We ran r2SCAN meta-GGA on orthorhombic Ca$_{7}$Ag$_{2}$Au$_{2}$ in Imm2 and found that its closest Ca–Au contact distance is 3.02 angstrom and its closest Ca–Ag contact distance is 3.03 angstrom.

We ran r2SCAN meta-GGA on rhombohedral Hf$_{2}$Fe$_{9}$Al$_{8}$ in R-3m and found that its C$_{11}$ is 301 GPa, its C$_{12}$ is 69.5 GPa, its C$_{13}$ is 26.6 GPa, its C$_{33}$ is 285 GPa, its C$_{44}$ is 66.2 GPa and its C$_{14}$ is 1.5 GPa.